Simulation summary

Compound  System  Theory  Remark  Harmonic wavenumber of the O–H stretching mode [cm^-1]  O–H distance [angstrom]  H Bader charge [e]
interstitial H in non-crystalline Ga-Zn oxide of metal ratio Ga:Zn = 1:2  in charge state +1, bonded as H–O(Zn)2 with O–Zn distances 1.87, 1.93 Å, next O 1.85 Å from H  r²SCAN  a learned potential made the glass; this method's wavenumbers just missed their lab check  3572  0.972  0.62
interstitial H in amorphous In-Ga-Zn oxide (In:Ga:Zn = 2:1:3)  charge +1, as a hydroxyl whose O is bonded to Zn at 1.89 Å, Zn at 2.04 Å, In at 2.30 Å, with the next O 1.98 Å from H  r²SCAN  a learned potential made the glass; this method's wavenumbers just missed their lab check  3645  0.970  0.58
H interstitial defect in amorphous InGaZnO4, cooling rate = 3 K/ps  q = +1, H attached to an O that binds Zn at 2.05 Å, Zn at 2.08 Å and In at 2.34 Å, with the second-nearest O 2.37 Å from H  r²SCAN  a learned potential made the glass; this method's wavenumbers just missed their lab check  3631  0.973  0.58
interstitial H in non-crystalline In-Zn oxide of metal ratio In:Zn = 1:2  in charge state +1, bonded as H–O(In)2 with O–In distances 2.09, 2.17 Å, next O 1.81 Å from H  r²SCAN  a learned potential made the glass; this method's wavenumbers just missed their lab check  3412  0.980  0.61
hydrogen interstitial (H_i) in a-In-Ga-Zn-O with In:Ga:Zn = 10:1:1  in charge state +1, bonded as H–O(In)2 with O–In distances 2.08, 2.13 Å, next O 1.91 Å from H  r²SCAN  a learned potential made the glass; this method's wavenumbers just missed their lab check  3634  0.970  0.61
interstitial H in amorphous In-Ga-Zn oxide (In:Ga:Zn = 2:1:1)  charge -1, as a hydroxyl whose O is bonded to In at 2.13 Å, Zn at 2.18 Å, In at 2.27 Å, with the next O 1.66 Å from H  r²SCAN  a learned potential made the glass; this method's wavenumbers just missed their lab check  3048  0.996  0.62
hydrogen interstitial (H_i) in a-In-Ga-Zn-O with In:Ga:Zn = 2:2:1  q = -1, hydroxyl with O–Ga = 1.86 Å and O–In = 2.15 Å, next O at 2.1 Å from H  r²SCAN  a learned potential made the glass; this method's wavenumbers just missed their lab check  3455  0.980  0.61
interstitial H in amorphous In-Ga oxide (In:Ga = 3:1)  charge +1, as a hydroxyl whose O is bonded to In at 2.18 Å, In at 2.25 Å, In at 2.29 Å, with the next O 1.71 Å from H  r²SCAN  a learned potential made the glass; this method's wavenumbers just missed their lab check  2928  1.007  0.62
hydrogen interstitial (H_i) in a-In-Ga-Zn-O with In:Ga:Zn = 4:1:1  charge +1, hydroxyl O bonded to Zn at 2.12 Å and In at 2.18 and 2.34 Å, next O at 1.89 Å from H  r²SCAN  a learned potential made the glass; this method's wavenumbers just missed their lab check  3334  0.987  0.60
interstitial H in non-crystalline Ga-Zn oxide of metal ratio Ga:Zn = 1:1  charge -1, hydroxyl O bonded to Ga at 2.02 Å and Zn at 2.11 and 2.12 Å, next O at 1.73 Å from H  r²SCAN  a learned potential made the glass; this method's wavenumbers just missed their lab check  3328  0.983  0.59
interstitial H in amorphous In2O3  charge +1, as a hydroxyl whose O is bonded to In at 2.22 Å, In at 2.25 Å, In at 2.27 Å, with the next O 1.78 Å from H  r²SCAN  a learned potential made the glass; this method's wavenumbers just missed their lab check  3374  0.985  0.61
hydrogen interstitial (H_i) in a-In-Ga-Zn-O with In:Ga:Zn = 3:1:1  charge +1, hydroxyl O bonded to Ga at 2.05 Å and In at 2.22 and 2.46 Å, next O at 1.58 Å from H  r²SCAN  a learned potential made the glass; this method's wavenumbers just missed their lab check  2760  1.015  0.63
hydrogen interstitial (H_i) in a-In-Ga-Zn-O with In:Ga:Zn = 1:3:6  q = -1, hydroxyl with O–Ga = 1.87 Å and O–Zn = 2.00 Å, next O at 1.66 Å from H  r²SCAN  a learned potential made the glass; this method's wavenumbers just missed their lab check  3002  1.001  0.63
interstitial H in amorphous In-Ga-Zn oxide (In:Ga:Zn = 3:2:1)  charge -1, as a hydroxyl whose O is bonded to Ga at 2.07 Å, In at 2.20 Å, In at 2.26 Å, with the next O 1.97 Å from H  r²SCAN  a learned potential made the glass; this method's wavenumbers just missed their lab check  3473  0.979  0.60
interstitial H in non-crystalline In-Ga oxide of metal ratio In:Ga = 1:2  q = +1, hydroxyl with O–Ga = 1.92 Å and O–In = 2.13 Å, next O at 2.05 Å from H  r²SCAN  a learned potential made the glass; this method's wavenumbers just missed their lab check  3540  0.976  0.62
interstitial H in non-crystalline In-Zn oxide of metal ratio In:Zn = 1:3  charge -1 (hydroxyl), O–Zn bond lengths 2.03, 2.19 and 2.19 Å, H to next O 1.93 Å  r²SCAN  a learned potential made the glass; this method's wavenumbers just missed their lab check  3477  0.977  0.58
hydrogen interstitial (H_i) in a-In-Ga-Sn-O with In:Ga:Sn = 4:1:1  q = +1, hydroxyl with O–Sn = 2.09 Å and O–In = 2.24 Å, next O at 1.78 Å from H  r²SCAN  a learned potential made the glass; this method's wavenumbers just missed their lab check  3270  0.991  0.62
interstitial H in non-crystalline Ga-Zn oxide of metal ratio Ga:Zn = 5:1  charge: -1, species: hydroxyl, metal neighbors of O: Ga 2.03 Å, Zn 2.09 Å, Ga 2.10 Å, H to next O: 1.55 Å  r²SCAN  a learned potential made the glass; this method's wavenumbers just missed their lab check  2858  1.009  0.63
hydrogen interstitial (H_i) in a-In-Ga-Zn-O with In:Ga:Zn = 4:2:3  charge +1, hydroxyl O bonded to Zn at 2.00 Å and In at 2.13 and 2.22 Å, next O at 1.51 Å from H  r²SCAN  a learned potential made the glass; this method's wavenumbers just missed their lab check  2514  1.026  0.63
interstitial H in non-crystalline In-Zn oxide of metal ratio In:Zn = 2:1  q = +1, hydroxyl with O–Zn = 1.98 Å and O–In = 2.10 Å, next O at 1.75 Å from H  r²SCAN  a learned potential made the glass; this method's wavenumbers just missed their lab check  3108  0.996  0.63
hydrogen interstitial (H_i) in a-In-Ga-Zn-O with In:Ga:Zn = 1:4:1  q = +1, hydroxyl with O–Ga = 1.84 Å and O–Zn = 1.93 Å, next O at 1.61 Å from H  r²SCAN  a learned potential made the glass; this method's wavenumbers just missed their lab check  3064  0.993  0.64
H interstitial in amorphous Ga2O3  in charge state +1, bonded as H–O(Ga)2 with O–Ga distances 1.88, 1.96 Å, next O 1.86 Å from H  r²SCAN  a learned potential made the glass; this method's wavenumbers just missed their lab check  3391  0.982  0.63
interstitial H in non-crystalline In-Ga oxide of metal ratio In:Ga = 1:1  charge +1 (hydroxyl), O–In bond lengths 2.26, 2.28 and 2.33 Å, H to next O 1.89 Å  r²SCAN  a learned potential made the glass; this method's wavenumbers just missed their lab check  3451  0.980  0.60
hydrogen interstitial (H_i) in a-In-Ga-Zn-O with In:Ga:Zn = 1:3:2  charge +1, hydroxyl O bonded to Ga at 2.16 Å and In at 2.23 and 2.41 Å, next O at 1.74 Å from H  r²SCAN  a learned potential made the glass; this method's wavenumbers just missed their lab check  3049  1.001  0.62